Within r2SCAN + spin-orbit coupling, tetragonal Zr2RuPtBi2 [I-42d] is found to have a valence-band spin splitting of 0.00 meV and a magnitude of the conduction-band spin splitting of 0.00 meV.
hexagonal Pr2Co7B3 [P6/mmm] was studied in DFT (r2SCAN), where its calculated density equals 8.32 g/cm³.
Within DFT (r2SCAN), tetragonal WMo2PtN [P4/mmm] is found to have a W-site V_zz of -28.2 ×10²¹ V/m², a (V_xx − V_yy)/V_zz at the W site of 0.00, a Mo-site V_zz of -8.81 ×10²¹ V/m², a (V_xx − V_yy)/V_zz at the Mo site of 0.16, an unsigned quadrupole coupling constant (QCC) of Mo of 4.69 MHz and a highest-frequency Mo NQR line of 1.40 MHz.
orthorhombic CaLa2NpN4 [Fmm2] was studied in r2SCAN shifted to the HSE06 gap, where its refractive index along the a axis at 589 nm equals 2.90, its refractive index along the b axis at 589 nm equals 2.66 and its c-axis refractive index at 589 nm equals 2.70.
C9H7BrN2O [P21/c] was studied in r2SCAN+rVV10, where its Bader partial charge averaged over C sites equals 0.36 e, its Bader partial charge averaged over H sites equals 0.08 e, its Bader partial charge averaged over O sites equals -1.19 e, its Bader partial charge averaged over N sites equals -1.27 e and its Bader partial charge averaged over Br sites equals -0.06 e.
monoclinic IrPdSb [P21/m] was studied in DFT (r2SCAN), where its average Bader volume of Ir equals 17.7 Å3, its average Bader volume of Pd equals 17.8 Å3 and its average Bader volume of Sb equals 17.5 Å3.
Within DFT (r2SCAN), the 99Ru Mössbauer parameters of tetragonal Sc3TiRu4 [P4/mmm] is found to have a mean IS (vs. metallic Ru) of -0.08 mm/s.
rhombohedral AgInSn2 [R3m] was studied in DFT (r2SCAN), where its imaginary part of the interband dielectric function at 3 eV equals 12 and its imaginary part of the interband dielectric function at 5 eV equals 2.8.
tetragonal Cu2BeGeTe4 [I-4] was studied in r2SCAN+rVV10, where its shear modulus G equals 31.3 GPa, its Young's modulus of elasticity equals 79.9 GPa, its lateral contraction ratio ν equals 0.28, its calculated density equals 5.92 g/cm³, its bulk modulus B equals 59.7 GPa and its A^U equals 0.61.
Within DFT (r2SCAN), tetragonal Ti2WPd [P4/mmm] is found to have a density of states at the Fermi level of 0.63 per eV per atom.
Within r2SCAN + spin-orbit coupling, NaSrCrO4 [P21/m] is found to have a Cr orbital moment for magnetization along [1 0 0.32] of -0.010 Bohr magnetons and a μ_orb of Cr (spins ∥ b) of -0.013 Bohr magnetons.
rhombohedral BiMgNi2O6 [R3] was studied in r2SCAN+U, where its closest Ni–O contact distance equals 1.99 Å, its closest Mg–O contact distance equals 2.05 Å and its closest Bi–O contact distance equals 2.09 Å.
Within DFT (r2SCAN), orthorhombic TlSrVO4 [P212121] is found to have a hole effective mass along the c axis of 1.0 m₀, a hole effective mass along the a axis of 1.9 m₀ and a m*_h,b of 6.4 m₀.
orthorhombic magnesium orthosilicate [Cmc21] was studied in DFT (r2SCAN), where its elastic modulus c44 equals 146 GPa, its elastic modulus c55 equals 69.3 GPa and its elastic modulus c66 equals 44.3 GPa.
Within DFT (r2SCAN), orthorhombic Cu2Ge [Pnma] is found to have a hyperbolic bandwidth of 0.00 eV and an average interband contribution to Im(ε) in the 800–2500 nm range of 55.
The 119Sn Mössbauer spectrum of Mg2Rh4AlSn [P4/mmm] was studied in DFT (r2SCAN), where its chemical isomer shift of tin relative to SnO2 or CaSnO3 equals 1.25 mm/s, its quadrupolar splitting for Sn equals -0.09 mm/s, its Sn-site V_zz equals 1.08 ×10²¹ V/m² and its (V_xx − V_yy)/V_zz at the Sn site equals 0.00.